| formula | space group | system | functional | remark | result | expt. |
|---|---|---|---|---|---|---|
| ScIn<sub>2</sub>AlO<sub>6</sub> | R3 | Ge on the Al site (Ge<sub>Al</sub>), 1 in 4 | LDA | - | calculated largest spacing between adjacent energy levels near the Fermi level 2.375 eV; calculated energy separation between the highest filled and lowest empty states 0.000 eV | - |
| high-pressure clinoenstatite (MgSiO3) | C2/c | - | DD-RSH-CAM | - | calculated largest spacing between adjacent energy levels near the Fermi level 9.169 eV; calculated energy separation between the highest filled and lowest empty states 9.169 eV | MgSiO3 (enstatite, Pbca): band gap 8.8 eV (300 K, normal-incidence specular reflectance) |
| Ga2Al9InP6Sb6 | Pm | far pair | LDA | - | calculated largest spacing between adjacent energy levels near the Fermi level 0.487 eV; calculated energy separation between the highest filled and lowest empty states 0.487 eV | - |
| γ-CuMoO4 | P-1 | - | SOGGA | doubtful | calculated largest spacing between adjacent energy levels near the Fermi level 1.026 eV | - |
| Ca<sub>3</sub>Al<sub>2</sub>P<sub>4</sub> | C2/c | Pb on the Al site (Pb<sub>Al</sub>), 1 in 8 | LDA | - | calculated largest spacing between adjacent energy levels near the Fermi level 0.505 eV; calculated energy separation between the highest filled and lowest empty states 0.000 eV | - |
| CaMg<sub>5</sub>Se<sub>6</sub> | C2/m | neutral antisite Ca on the Mg sublattice (Ca<sub>Mg</sub>) (site 2 of 3), 36-atom cell | LDA | - | calculated largest spacing between adjacent energy levels near the Fermi level 2.066 eV; calculated energy separation between the highest filled and lowest empty states 2.066 eV | - |
| HfTi<sub>2</sub>SiO<sub>8</sub> | P2/m | neutral antisite Si on the Ti sublattice (Si<sub>Ti</sub>), 48-atom cell | DD-r²SCANH | - | calculated largest spacing between adjacent energy levels near the Fermi level 3.804 eV; calculated energy separation between the highest filled and lowest empty states 3.804 eV | - |
| cubic SrTiO3 | Pm-3m | - | evGW@r²SCAN | - | calculated largest spacing between adjacent energy levels near the Fermi level 3.311 eV; calculated energy separation between the highest filled and lowest empty states 3.311 eV | band gap 3.25 eV (cubic perovskite) |